Calculated properties

Task: estimate the LAK on r2SCAN geometries result for an O atom (bonded to 2 Ga and 1 Zn; 3.58 Å from the defect) at an O vacancy (charge +2; the missing O was bonded to 2 Ga and 1 Zn; nearest metals Zn at 2.6 Å, Zn at 3.0 Å, Ga at 3.1 Å, Ga at 3.2 Å and Ga at 3.6 Å) in amorphous Ga-Zn oxide (Ga:Zn = 2:1) (remark: such values missed their lab check; a learned potential made the glass).
Answer: ¹⁷O quadrupolar coupling constant C_Q 5.22 MHz

Q: What does HISS + transition-state theory with r2SCAN prefactors give for interstitial H in amorphous In-Hf-O with an In/Hf atomic ratio of 5/1 (sample-averaged) (remark: a learned potential made the glass; the activation energy is too high, to judge by measurements on In-Ga-Zn oxides)?
A: The log10 of the defect diffusion coefficient in cm²/s for charge state +1 at 100 °C is -19.6, the log10 of the defect diffusion coefficient in cm²/s for charge state +1 at 200 °C is -15.7, the log10 of the defect diffusion coefficient in cm²/s for charge state +1 at 300 °C is -13.1 and the log10 of the defect diffusion coefficient in cm²/s for charge state +1 at 400 °C is -11.2.

Task: estimate the ωB97M-V/SMD//B3LYP-D4 with 12 explicit outer waters and a learned potential's vibrations result for the aqueous conversion of [Sc(C3H2O4)(OH)(H2O)4] (pentagonal bipyramidal, singlet, ligand bound by 2 carboxyl O) to [Sc(C3H2O4)(OH)(H2O)3] (octahedral, singlet, ligand bound by 2 carboxyl O) (balanced by liquid water; ligand, in any protonation state: malonate) (remark: not checked against measurements; unsure by about 10 kJ/mol).
Answer: standard Gibbs energy change (ΔG°, 25 °C) 1.0 kJ/mol

Task: estimate the r2SCAN with a full core hole result for an O atom (neighbours Ga at 1.86 Å (which has 4 O), Ga at 1.87 Å (4 O), In at 2.17 Å (6 O)) in In-Ga-O in the amorphous phase (In:Ga at. ratio 1:5) (quenched sample no. 8, free of defects, convolved with a 1 eV broadening function, energies calibrated on the observed peak of ZnO) (remark: such values missed their lab check; a learned potential made the glass).
Answer: oxygen K-edge XAS onset (0.25 Mb cross-section threshold) 532.47 eV, centroid energy of the O K-edge absorption spectrum between 528 and 548 eV 538.64 eV, X-ray absorption peak energy Ep (O K edge, 1st of 3 peaks) 534.2 eV, E_peak (O K-edge XAS, 2nd of 3 peaks) 538.0 eV and O K-edge absorption peak energy (3rd of 3 peaks) 544.7 eV

Q: What does GGA-PBEsol give for the band of the bend of OH bonded to Ga and In (one mode per cell) at the reacting site before the step O-H* + TiCl4 → O-TiCl3* + HCl on amorphous InGaZnO4 surface with 6.9 OH groups per nm² (cell area 1.2 nm²) (remark: such values missed their lab check in r2SCAN+rVV10; one small patch, and a learned potential made the glass)?
A: The harmonic vibrational frequency is 922 1/cm.

Task: estimate the r²SCAN result for a H interstitial defect in cadmium telluride (CdTe) (spin-polarized, total moment 1 μB at charge state 0 and 0 μB at charge state -1) (remark: one charge is never the lowest (negative U); one vibration describes it poorly; such barriers missed their lab check, and real ones can be far lower).
Answer: classical thermal barrier for electron capture from the 1D configuration-coordinate model, starting charge state 0 0.57 eV

Q: What does r2SCAN molecular dynamics give for a recoiling Al atom in AlF3 (α-AlF3 structure, bonded to 6 F, 176-atom cell at 0 K, kicked along [-0.73 1 -0.27 0.68], 43° from pointing at a bonded neighbour, on a line that passes 0.8 Å from the F atom 3.6 Å ahead, one trajectory after a recoil of 29.7 eV)?
A: The recoil atom displacement after 3.86 fs is 0.55 Å, the recoil atom displacement after 5.43 fs is 0.76 Å, the recoil atom displacement after 7.07 fs is 0.95 Å, the recoil atom displacement after 10.74 fs is 1.34 Å, the recoil atom displacement after 16.18 fs is 1.85 Å and the recoil atom displacement after 23.73 fs is 2.43 Å.

Task: estimate the r²SCAN result for an O atom (bonded to 1 Ga and 3 Zn at 1.87 to 2.10 Å) in amorphous indium gallium zinc oxide with an atomic ratio of In:Ga:Zn = 1:1:4 (defect-free quenched configuration #5) (remark: such values missed their lab check; a learned potential made the glass; the sign means little, as η is near 1).
Answer: ¹⁷O quadrupolar coupling constant C_Q -1.82 MHz and EFG asymmetry parameter η 0.91

Q: What does a mean-field microkinetic model on r2SCAN+rVV10//rev-vdW-DF2 (worse than guessing on published processes) give for thermal ALD of Ni on Ni(111) from NiCp(NO), then HCOOH (doses: 10 Pa for 2 s then 100 Pa for 10 s, with 5 s purges) (remark: this model missed its lab check; the model has no sink for the precursor's carbon, so any that stays limits growth; no growth of Ni, with solid Ni3N (which is unstable to its elements at 300 °C, and so stands for an impure film) favoured; that may be false, as this functional puts deposition too far uphill; not yet steady)?
A: The net Ni deposition per ALD cycle at 100 °C is 0.019 atoms/nm².

Task: estimate the rev-vdW-DF2 result for Bi_2/4H-SiC(0001) with each topmost Si atom capped by one H (most stable structure located, not reacted with the substrate) (remark: the same calculation in r2SCAN+rVV10 missed its lab check; rests on an intact structure that is metastable against reacting with the surface).
Answer: energy per atom to break the cluster up completely into isolated adatoms on the surface 1.43 eV and single-atom removal energy, referenced to an isolated adatom on the surface 2.86 eV

Q: What does r2SCAN+rVV10 give for an adsorbed titanium cluster of 4 atoms on clean RuAl(110) (most stable structure located, not reacted with the substrate) (remark: this method missed its lab check; the program warned about an electronic state; the slab's magnetism may be an artefact)?
A: The energy per atom to break the cluster up completely into isolated adatoms on the surface is -0.26 eV, the single-atom removal energy, referenced to an isolated adatom on the surface is -0.43 eV, the E/atom above the bulk metal is -0.47 eV, the Eb/n relative to isolated gas-phase atoms (positive = bound) is 5.34 eV and the energy required to break up into separate 2- and 2-atom clusters on the surface is -0.67 eV.

Task: estimate the HSE06 result for Cr replacing Ti in anatase titania (#141) (charge 0, spin 1, about C2v symmetry, nucleus: O with 1 Cr at 1.77 Å and 2 Ti at 2.04 Å, 1.77 Å from the atom with the most spin).
Answer: integrated p spin density inside the atomic PAW sphere -0.095 electrons